DFT results

Crystal  Space group  System  Functional  Cleaving energy [J/m²]
Hf2SnS3Se3  Cm, monoclinic  2D form, 2-layer  PBE+D3(BJ)  0.39
P-AuBr  -  2D form, 3-layer  r²SCAN+D3(BJ)  0.28
ordered InSe0.5S0.5  Cm, monoclinic  2D form, 3-layer  r²SCAN+D3(BJ)  0.44
BiInSb4Te9  Cm, monoclinic  2D form, 2-layer  PBE+D3(BJ)  0.46